The (01-11) surface of Ti3TaIn2C2 (space group P3m1) was studied in r2SCAN+rVV10, where its E_surf equals 2.3 J m⁻².

Within r2SCAN+rVV10, the (100) surface of NaCl-type scandium monophosphide is found to have an E_surf of 1.0 J m⁻².

Within r²SCAN, the (122) surface of UFeAl (space group Amm2) is found to have an E_surf of 1.5 J m⁻².

Within r²SCAN, the (20-25) surface of ScZrMnCo3 (space group R3m) is found to have an E_surf of 2.2 J m⁻².

The (0001) surface of Ca2PdZn (space group R3m) was studied in r2SCAN+rVV10, where its E_surf equals 0.4 J m⁻².

The (10-10) surface of TiCrAs2 (space group P-3m1) was studied in r²SCAN, where its E_surf equals 1.2 J m⁻².

The (21-31) surface of Sc3Pd2In3 (space group P-62m) was studied in r²SCAN, where its E_surf equals 1.3 J m⁻².

The (102) surface of Dy2AsSe (space group Pmmn) was studied in r2SCAN+rVV10, where its E_surf equals 0.9 J m⁻².